| formula | symmetry | system | method | result |
|---|---|---|---|---|
| HfSiC<sub>2</sub> | P6<sub>3</sub>mc, No. 186 | +1.5% uniaxial strain along [11-20] | PBEsol | a 3.350 Å; c 10.66 Å; D<sub>calc</sub> 7.332 g cm⁻³; mean nearest-neighbour distance 1.943 Å; shortest Si–neighbor distance in the first coordination shell 1.851 Å; distance from silicon to the furthest atom in its first coordination sphere 2.017 Å |
| La<sub>2</sub>PbSnS<sub>6</sub> | P2<sub>1</sub>/c, No. 14 | -2.4% uniaxial strain along [100] | PET-OMat-S (machine-learned potential) | V/N 25.6 Å^3/atom |
| ScAlP2 | P3m1 | - | LDA | G<sub>VRH</sub> 16.06 GPa; Young's modulus (Voigt–Reuss–Hill average) 45.02 GPa; elastic stiffness c11 106.7 GPa; elastic stiffness c12 56.84 GPa; elastic stiffness c13 63.10 GPa |
| TiNbCu<sub>3</sub> | I4mm, No. 107 | +0.5% biaxial strain in the (001) plane | PBEsol | a 3.090 Å; c 14.34 Å; D<sub>calc</sub> 8.037 g cm⁻³; mean nearest-neighbour distance 2.558 Å; shortest Cu–neighbor distance in the first coordination shell 2.501 Å; distance from copper to the furthest atom in its first coordination sphere 3.205 Å |
| ordered Sc<sub>0.8</sub>In<sub>0.2</sub>N | I4/m, No. 87 | - | GW (G₀W₀@PBE) | calculated bandgap energy 1.95 eV |
| Fe3NiN | Pm-3m | +0.75% uniaxial strain along [110] | LDA | density of states at the Fermi energy 1.398 states/eV per atom; spin polarization near the Fermi level -42.99 %; maximum local spin moment 1.797 Bohr magnetons |
| ScInAlN<sub>3</sub> | P3m1, No. 156 | -0.5% biaxial strain in the (0001) plane | PBEsol | V/N 10.6 Å^3/atom |
| W<sub>2</sub>MoS<sub>5</sub>Se | Cm, No. 8 | +1% uniaxial strain along [010] | PET-MAD-S 1.6+D3(BJ) (machine-learned potential) | strain energy 1.290 meV per atom; axial stress under uniaxial loading (tensile positive) 2.205 GPa |